[harmonic transition-state theory on optB88-vdW//rev-vdW-DF2] reaction Rh(C2H4)2(Cp)* + O* → Rh(C2H4)2* + cyclo[CH(O)CHCHCHCH]* on Rh(111) precovered with 5.1 O per nm², 1.57 nm² cell (remark: the same calculation in rev-vdW-DF2 missed its lab check on clean surfaces' barriers; only an estimate, as no saddle converged; may be too fast, as any rise to the separated fragments isn't counted): log10 of the forward rate constant in s⁻¹ at 200 °C, per site at unit coverages = -1.8, log10 of the forward rate constant in s⁻¹ at 300 °C, per site at unit coverages = 0.8, log10 of the forward rate constant in s⁻¹ at 400 °C, per site at unit coverages = 2.7
[optB88-vdW//rev-vdW-DF2] reaction W(CH₃)₆* → W(CH₃)₅* + CH₃* on Si-terminated tetragonal WSi₂(112) precovered with 3.2 N(CH₃)₂ per nm², 1.24 nm² cell (remark: the same calculation in rev-vdW-DF2 missed its lab check on clean surfaces' barriers): activation barrier relative to the adsorbed reactant = 0.41 eV, TS energy vs. gas-phase reactant = -0.42 eV, TS energy shift, covered minus clean surface, gas-referenced = 0.14 eV
[ωB97M-V/C-PCM//B3LYP-D4] the aqueous cleavage of the Si-O bond of Si(OSiH3)(CH3)2-OSiH3 (a cluster model of a low-k organosilicate) by water (helped by NH3), 3 further explicit waters, etchant at 1 mol/L, associative path (remark: this method missed its lab check; the change with temperature is unreliable): per-bond log10 TST rate (rate in s⁻¹) for 1 M etchant at T = 80 °C = -2.6
[HISS] wurtzite gallium nitride in P6₃mc, No. 186, defect pair of the N self-interstitial and Sc incorporated on the Ga sublattice (Nᵢ–Sc_Ga), net spin 2 μB at charge +1 and 1 μB at charge 0 (remark: such values missed their lab check): energy released on relaxing charge state +1 from the equilibrium geometry of charge state 0 to its own = 1.12 eV, Huang–Rhys factor for lattice relaxation after the charge-state change 0 → +1, evaluated in charge state +1 = 39, effective vibrational energy ħΩ of the charge +1 state along the +1/0 configuration coordinate = 26 meV, energy released on relaxing charge state 0 from the equilibrium geometry of charge state +1 to its own = 1.43 eV, Huang–Rhys factor for lattice relaxation after the charge-state change +1 → 0, evaluated in charge state 0 = 29, effective vibrational energy ħΩ of the charge 0 state along the +1/0 configuration coordinate = 47 meV
[DD-PBE0 on HSE06 geometries] HfZrO4 in Pc, Sr on Hf's site next to W on Hf's site, polar orthorhombic phase, Hf and Zr in alternate (001) planes, charge -2, spin 1, about C1 symmetry, nucleus: Hf with 7 O at 2.04 to 2.24 Å, 3.47 Å from the atom with the most spin: net spin within the atom's Voronoi cell = 0.004 electrons
[r²SCAN with HSE06 band edges] Cu2O in Pn-3m, Rh on Cu's site, with the pure elements as reservoirs (remark: not checked against measurements): formation energy ΔEf with the Fermi level at the center of the bandgap = 1.22 eV, most stable charge state with the Fermi level at midgap = 0.00 e
[PBEsol on r²SCAN+rVV10 geometries] wurtzite-phase Al₀.₆₇Sc₀.₃₃N (0001) layer between two grounded Ti-terminated TiN (111) contacts, 8 cation planes thick, ordered alloy with zigzag chains of the rarer cation, rock-salt TiN strained to fit the film, single domain, with Al in place of the metal of the electrode's first plane at its top interface, polarized toward the top interface (remark: not checked against measurements; the electrode is strained by up to 5.6%): top-interface electron Schottky barrier shift with respect to the unmodified interface = -0.18 eV
[r²SCAN-D4/SMD//B3LYP-D4] splitting of the silicon–hydrogen bond of Si(SiH₃)₃–H (a cluster mimicking silicon) by HF dissolved in water, no further explicit waters, etchant at 1 mol/L, direct path with no adduct (remark: this method missed its lab check): largest free energy barrier at 25 °C measured from the reactants or any preceding minimum = 162.8 kJ/mol, per-bond log10 TST rate (rate in s⁻¹) for 1 M etchant at T = 25 °C = -15.7
[LAK on r²SCAN geometries] amorphous mixed oxide of indium, gallium and zinc in the atomic proportions 2:1:3, O atom (bonded to 2 Ga and 1 Zn; to 1 Ga and 2 Zn without the defect; 3.24 Å from the defect) at interstitial H (charge -1; as a hydroxyl; nearest metals Ga at 2.3 Å, Zn at 2.6 Å, Ga at 2.6 Å, In at 2.8 Å and In at 2.8 Å) (remark: such values missed their lab check; a learned potential made the glass; metals trap two of the electrons, and in HSE06 such forms are almost never as stable as charge +1; includes a lasting rearrangement of the glass): ¹⁷O quadrupole coupling constant (C_Q) = 5.50 MHz
[ωB97X-D3(BJ)] association complex formed by Hf(C₂H₅)₂F₂ and Zn(C₂H₅)₂ in the gas phase before they exchange ligands to yield Hf(C₂H₅)₃F and Zn(C₂H₅)F, singlet: separation of the zinc and fluorine atoms between which the reaction forms a bond = 2.43 Å, Mayer bond index of the Zn-F bond that the reaction creates = 0.11
[r²SCAN+rVV10] fluorinated β-Ga₂O₃(010) with 11.6 F/nm², ligand transfer F* + Zn(CH3)2 → CH3* + ZnF(CH3), which hands CH3 to a top Ga atom (originally bonded to 3 F and 2 O), 1.37 nm² cell (remark: not checked against measurements; the product has a lower form; the surface is metastable, as it has a lower form): net reaction energy including product desorption, relative to the separated reactants = 0.56 eV, desorption energy (E_des) of the gas-phase product = 2.41 eV
[r²SCAN] an O vacancy near the interface of Al2SiO5 on GaN(0001), 2.4 Å into the amorphous Al2SiO5 from interface 1, the Ga face, (0001), of GaN against Al2SiO5, total charge +1, reaction: among the atoms of Si-H-Si, a step that breaks O-Al, O-Si, O-Al and Si-H and forms O-H, Al-O and Si-Si (remark: one path at one site in one model; the products have a lower arrangement; not checked against measurements): EFS − EIS = 0.99 eV
[optB86b-vdW on r²SCAN geometries] RuTi in Pm3̄m, No. 221, Rh incorporated on the Ru sublattice (Rh_Ru), rich limits set by the pure elements or spontaneous vacancies, ignoring other compounds (remark: not checked against measurements): dissolution energy of Rh from bulk Rh (Ru-rich) = -0.06 eV, dissolution energy of Rh from bulk Rh (Ti-rich) = -1.59 eV
[HSE] interstitial H near the interface of nitrided SiO2 on 4H-SiC(11-20), 3.7 Å into the 4H-SiC from interface 1, bonded to 1 C + 1 Si at charge +1, bonded to 3 Si at charge -1 (remark: one site in one model; a metastable level; this method missed its lab check): ε(+1/0) − E_VBM, 4H-SiC = 2.49 eV, EC − ε(+1/0) of 4H-SiC = 0.65 eV, thermodynamic charge-state transition energy (+1/0) measured from the valence band top of amorphous SiO₂ = 5.02 eV, thermodynamic transition level (+1/0), energy below the conduction band minimum of amorphous SiO₂ = 2.45 eV, ε(0/-1) − E_VBM, 4H-SiC = 1.26 eV, EC − ε(0/-1) of 4H-SiC = 1.88 eV
[r²SCAN] ditungsten carbide (W₂C) in P3̄1m, No. 162, vacancy-assisted vanadium migration, on W's site, paired with a vacancy of W, rich limits set by the pure elements or spontaneous vacancies, ignoring other compounds (remark: this method missed its lab check; diffusion in real samples may be far faster): Q with thermal equilibrium vacancies (W-rich limit) = 4.00 eV, Q with thermal equilibrium vacancies (C-rich limit) = 3.96 eV
[r²SCAN+rVV10//rev-vdW-DF2] SiH₃SiH₂SiH₂ on Si-terminated tetragonal MoSi₂(112) with 2.4 (CH₃)₃CN nm⁻² preadsorbed, 1.65 nm² cell (remark: the same calculation in rev-vdW-DF2 missed its lab check on clean surfaces): formation energy relative to SiH₄(g) and H₂(g) = -0.46 eV
[r²SCAN on HSE06 geometries] bixbyite yttrium oxide, defect pair of Ca incorporated on the Y sublattice and Ca incorporated on the Y sublattice (Ca_Y–Ca_Y), charge -1, spin 1/2, on the Y site with 6 O at a mean 2.28 Å and the Y site with 6 O at a mean 2.28 Å, about C1 symmetry, nucleus: O with 4 Y at 2.25 to 2.37 Å, 2.89 Å from the atom with the most spin (remark: this charge is never the stable one; in a test radical the isotropic part was over 25% off the all-electron value): isotropic part of the ¹⁷O hyperfine tensor = -14.7 MHz, ¹⁷O anisotropic hfi parameter (A∥ − a)/2 = -13.5 MHz
[r²SCAN+rVV10] (2×2)-O_fcc/Ir(111) at θ_O = 0.25, surface Ir atom (bonded to 9 Ir, and to Br of the adsorbate; 1.2 Å below the adsorbate-free surface's top heavy atom) beside adsorbed atomic Br, coverage 0.98 per nm²: Ir-Ir bond length (min) = 2.71 Å, maximum Ir–Ir bond length = 2.74 Å, Ir(surface)-Br(adsorbate) bond distance = 2.43 Å
[HSE06 on r²SCAN geometries] Se-substituted InSb (F-43m, 3.12% Se occupancy on the Sb site, 4.5×10²⁰ cm⁻³), periodic array of neutral dopants, at the undoped r2SCAN+rVV10 lattice, no spin-orbit coupling (remark: this method missed its lab check; the Fermi level is uncertain; the sampled k-points may miss some valleys): Fermi level with the valence band maximum set to zero = 1.266 eV, upward shift of the absorption onset energy = 1.016 eV
[r²SCAN+rVV10] polar orthorhombic (Pca21) HfO2 with Mg on 3.12% of the cation sites and Nb on 6.25% of the cation sites, stress-free, one quasi-random Hf29Nb2MgO64 cell, uniform polarization reversal with the polar and spacer layers swapping roles (remark: not checked against measurements): E_reversed − E_initial (dopants fixed in place) = -1.7 meV per formula unit, half of the polarisation reversal 2P_s along the c-axis = 54.2 μC/cm²
[r²SCAN+rVV10] a shorted capacitor of polar (Pca21) HfO2 (001) between W(110) electrodes, 8 cation planes thick, bcc W strained to fit the film, abrupt single-domain model, polarization counted from cubic fluorite, with 1/2 O added for each outermost cation at its top interface, polarized away from the top interface (remark: the same calculation in HSE06 missed its lab check): conduction-band offset from the electrode Fermi level (P away from the interface) = 2.02 eV, electron injection barrier at the electrode to which the polarization points = 2.34 eV, depth of the valence-band maximum below the electrode Fermi level (P away from the interface) = 2.95 eV, hole barrier height for polarization directed toward the interface = 2.64 eV
[B2GP-PLYP-D3(BJ)//ωB97X-D3(BJ)] gas-phase dissociative electron attachment e⁻ + BBr3(NHMe2) → BBr3⁻ + HNMe2 (remark: not checked against measurements): thermodynamic energy threshold E_thr at 0 K = 0.62 eV
[HSE06 on r²SCAN geometries] additional germanium atom in an amorphous SiBCN matrix containing 8% hydrogen, Fermi level at mid-gap (remark: not checked against measurements; the glass is a bond-switching model; no lower charge was tried; the guest binds to a flaw of the glass in some cells): preferred charge state = 0.00 e
[HSE] single indium atom adsorbed on a suspended GaSe monolayer: stable charge state at midgap Fermi level = 1 e, most positive thermodynamically stable charge = 1 e, lowest stable charge state = -1 e